Simulation summary

Compound; Space group; Case; Theory; Result
PdInF6; #2; [100] axis strained uniaxially by +2.4%; PBEsol; "energy relative to the unstrained cell -0.409 meV/atom; uniaxial stress, positive in tension 0.301 GPa"
Ti2NbCu6Al3; #123; (001)-plane biaxial strain: -1%; PET-OMat-S (machine-learned potential); "energy relative to the unstrained cell 0.903 meV/atom; mean in-plane stress, positive in tension -1.013 GPa"
Sn4CGe3; #156; +1.8% [0001]/[1-100] shear strain; HSE06; "energy relative to the unstrained cell 0.821 meV/atom; shear stress 0.576 GPa"
BaIrSiO6; #149; +6.75% [0001]/[11-20] shear strain; PET-OMat-S (machine-learned potential); "energy relative to the unstrained cell 5.944 meV/atom; shear stress 1.898 GPa"
Lu2AlNbO7; Cm; +1.6% biaxial strain in the (001) plane, other dimensions held; PBEsol; "energy relative to the unstrained cell 6.242 meV/atom; mean in-plane stress, positive in tension 4.712 GPa"
Ti2VTe4; #2; (001)-plane biaxial strain: +2.4%; CHGNet 0.3.0 (machine-learned potential); "energy relative to the unstrained cell 2.848 meV/atom; mean in-plane stress, positive in tension 0.760 GPa"
C4Br4S3; #2; (010)-plane biaxial strain: -1.5%; r2SCAN+D3(BJ)-ATM; "energy relative to the unstrained cell 0.615 meV/atom; mean in-plane stress, positive in tension -0.306 GPa"
Ta4Ga3Al; #25; [001] axis strained uniaxially by +1%; MACE-MPA-0 (machine-learned potential); "energy relative to the unstrained cell 0.862 meV/atom; uniaxial stress, positive in tension 1.662 GPa"
ZrHg2Sb; #119; (001)-plane biaxial strain: -1.6%; PET-MAD-S 1.6 (machine-learned potential); "energy relative to the unstrained cell 4.410 meV/atom; mean in-plane stress, positive in tension -2.214 GPa"
CsLaSn2O6; #123; [001] axis strained uniaxially by -1%; r2SCAN; "energy relative to the unstrained cell 1.367 meV/atom; uniaxial stress, positive in tension -2.808 GPa"
Hf4CoNi3Ge4; I-42m; +1% biaxial strain in the (001) plane; PET-OMat-S (machine-learned potential); "energy relative to the unstrained cell 1.739 meV/atom; mean in-plane stress, positive in tension 1.709 GPa"
NaLaZr2O6; #146; [1-100] axis strained uniaxially by -2.25%; PBEsol; "energy relative to the unstrained cell 4.279 meV/atom; uniaxial stress, positive in tension -4.361 GPa"